At the LDA level, calcium-doped tetragonal HfO2 (space group P42/nmc) with Ca on 6.25% of its cation sites and compensating vacancies on 3.12% of its O sites (zero external stress, random alloy modelled by one Hf30Ca2O62 SQS) (remark: not checked against measurements; the tetragonal cell is distorted, and is tetragonal only on average) shows an average high-frequency dielectric constant ε_∞ of 5.04.